Q: What does r2SCAN give for Fe2Si3 (P-3m1)?
A: The closest Fe–Si contact distance is 2.27 Å.

Task: estimate the r2SCAN result for Pt<sub>4</sub>NbCa<sub>2</sub>Ge<sub>3</sub> (P-4m2, No. 115).
Answer: closest Pt–Ge contact distance 2.44 Å, closest Nb–Pt contact distance 2.59 Å and closest Ca–Ge contact distance 3.12 Å

Task: estimate the r2SCAN result for Cu<sub>4</sub>Bi<sub>4</sub>S<sub>9</sub> (Pnma, No. 62).
Answer: first-neighbor distance r(S–S) 2.14 Å, closest Cu–S contact distance 2.22 Å and closest Bi–S contact distance 2.58 Å

Task: estimate the r2SCAN result for Al<sub>2</sub>TaHf (P4/mmm, No. 123).
Answer: first-neighbor distance r(Al–Al) 2.91 Å and closest Hf–Ta contact distance 2.91 Å

Task: estimate the r2SCAN result for Sn<sub>6</sub>Mn<sub>6</sub>Lu (P6/mmm, No. 191).
Answer: closest Mn–Sn contact distance 2.76 Å and closest Lu–Sn contact distance 3.05 Å

Task: estimate the r2SCAN result for 9R sodium (R-3m, No. 166).
Answer: first-neighbor distance r(Na–Na) 3.76 Å

Q: What does r2SCAN+rVV10 give for BaLaCuSeS2 (Cmcm)?
A: The closest Cu–S contact distance is 2.33 Å, the closest Cu–Se contact distance is 2.55 Å, the closest La–S contact distance is 2.89 Å and the closest Ba–S contact distance is 3.21 Å.

Q: What does r2SCAN+U+rVV10 give for Mn<sub>3</sub>KCs<sub>2</sub>Cl<sub>9</sub> (R3m, No. 160)?
A: The closest Mn–Cl contact distance is 2.50 Å, the closest K–Cl contact distance is 3.55 Å and the closest Cs–Cl contact distance is 3.58 Å.

Q: What does r2SCAN give for Al<sub>2</sub>PtIrMn<sub>2</sub>Ti<sub>2</sub> (P-4m2, No. 115)?
A: The closest Ti–Ir contact distance is 2.58 Å, the closest Ti–Mn contact distance is 2.58 Å, the closest Mn–Al contact distance is 2.60 Å and the closest Pt–Al contact distance is 2.67 Å.

Q: What does r2SCAN+rVV10 give for C16H13BrN2O4S (P-1)?
A: The closest H–N contact distance is 1.03 Å, the closest C–H contact distance is 1.08 Å, the closest C–O contact distance is 1.22 Å, the closest C–N contact distance is 1.30 Å, the first-neighbor distance r(C–C) is 1.37 Å and the closest C–S contact distance is 1.70 Å.

Q: What does r2SCAN+U give for Li4Y3VO8 (C2)?
A: The closest Li–O contact distance is 1.99 Å, the closest V–O contact distance is 2.04 Å and the closest Y–O contact distance is 2.17 Å.

Task: estimate the r2SCAN result for InCa<sub>3</sub>H<sub>2</sub> (Cmcm, No. 63).
Answer: closest Ca–H contact distance 2.24 Å and closest Ca–In contact distance 3.37 Å

Q: What does r2SCAN+rVV10 give for CsKAuSb (P21/m)?
A: The closest Au–Sb contact distance is 2.65 Å, the closest K–Au contact distance is 3.60 Å and the closest Cs–Au contact distance is 3.65 Å.

Task: estimate the r2SCAN result for Ce2InS5 (Pbam).
Answer: closest In–S contact distance 2.60 Å and closest Ce–S contact distance 2.83 Å

Q: What does r2SCAN+U give for VFe<sub>3</sub>Zn<sub>2</sub>O<sub>8</sub> (C2/m, No. 12)?
A: The closest Zn–O contact distance is 1.96 Å, the closest V–O contact distance is 2.00 Å and the closest Fe–O contact distance is 2.02 Å.

Task: estimate the r2SCAN result for SrNiSn3 (I4mm).
Answer: closest Ni–Sn contact distance 2.49 Å and closest Sr–Sn contact distance 3.43 Å

Task: estimate the r2SCAN result for SnZnCo (Pnma, No. 62).
Answer: closest Co–Zn contact distance 2.48 Å and closest Co–Sn contact distance 2.52 Å

Q: What does r2SCAN give for CeRu2Ge2 (I4/mmm, tetragonal)?
A: The closest Ru–Ge contact distance is 2.43 Å and the closest Ce–Ru contact distance is 3.28 Å.

Q: What does r2SCAN+rVV10 give for InY<sub>2</sub>S (R-3m, No. 166)?
A: The closest Y–S contact distance is 2.74 Å and the closest Y–In contact distance is 3.17 Å.

Task: estimate the r2SCAN result for Pt<sub>4</sub>Ni<sub>5</sub>Fe<sub>4</sub> (I4/m, No. 87).
Answer: closest Fe–Ni contact distance 2.47 Å, first-neighbor distance r(Ni–Ni) 2.49 Å and closest Fe–Pt contact distance 2.52 Å

Q: What does r2SCAN give for Be<sub>2</sub>CeBa<sub>2</sub>P<sub>4</sub> (C2/m, No. 12)?
A: The closest Be–P contact distance is 2.23 Å, the closest Ce–P contact distance is 2.80 Å and the closest Ba–P contact distance is 3.21 Å.

Task: estimate the r2SCAN result for Zn<sub>2</sub>AgPd<sub>3</sub>Mg<sub>3</sub> (P-62m, No. 189).
Answer: closest Mg–Zn contact distance 2.64 Å, closest Mg–Ag contact distance 2.68 Å and closest Pd–Zn contact distance 2.75 Å

Q: What does r2SCAN give for LiInSnF6 (P-31c)?
A: The closest Li–F contact distance is 2.04 Å, the closest In–F contact distance is 2.08 Å and the closest Sn–F contact distance is 2.41 Å.

Task: estimate the r2SCAN+U result for NpTl<sub>2</sub>Cs<sub>3</sub>F<sub>9</sub> (P-3m1, No. 164).
Answer: closest Np–F contact distance 2.16 Å, closest Tl–F contact distance 2.54 Å and closest Cs–F contact distance 3.03 Å